Computed values

Calculations on Pd2Cu3In (P-62m) with PET-MAD-S 1.6 (machine-learned potential) yield a GH of 40.04 GPa, a Young's modulus (Voigt–Reuss–Hill average) of 105.8 GPa, an elastic stiffness c11 of 145.4 GPa, an elastic stiffness c12 of 79.05 GPa, an elastic stiffness c13 of 58.64 GPa and an elastic stiffness c33 of 204.6 GPa.

Calculations on BaInFeF6 (P3m1) with HSE06 yield a mean atomic volume of 16 Å³/atom.

Calculations on LaAlS2 (P21/m) with PET-MAD-S 1.6+D3(BJ) (machine-learned potential) yield an enthalpy of formation of -1.7 eV per atom.

With PBEsol, we obtain for rock-salt HfN (Fm-3m) (+3.6% shear strain between [001] and [110]) (remark: without LO-TO splitting) a highest-frequency Γ mode without LO–TO splitting of 512 cm-1.

With PET-OMAD-S+D3(BJ) (machine-learned potential), we obtain for HgHI (P1) a mean atomic volume of 26 Å³/atom.

Calculations on PbSiC (Cm) with r2SCAN yield a DOS within ~0.2 eV of EF of 0.304 states/eV per atom.

With PBEsol, we obtain for InAl5P4As2 (P3m1) a mean atomic volume of 22 Å³/atom.

Calculations on NbOIBr (P1) with PBEsol (remark: doubtful: it includes the strain energy of another functional's geometry) yield a ΔH_mix relative to NbOBr2 (C2) and NbOI2 (C2) of 2.424 meV atom⁻¹.